DFT results

Crystal & Space group & Case & Functional & Remark & Spin-up minus spin-down electron count in the atom's Voronoi cell [electrons] \\
\hline
HfO$_2$ (hafnium(IV) oxide) & Pca2$_1$ & Y substitutional on Hf next to an O vacancy defect (Y$_{\mathrm{Hf}}$–Vac$_{\mathrm{O}}$), charge +2, spin 1/2, on the O site with 3 Hf at a mean 2.10 Å, about C1 symmetry, nucleus: Hf with 7 O at 2.01 to 2.25 Å, 3.09 Å from the atom with the most spin & r2SCAN on HSE06 geometries & the electron may be partly the host's own & -0.006 \\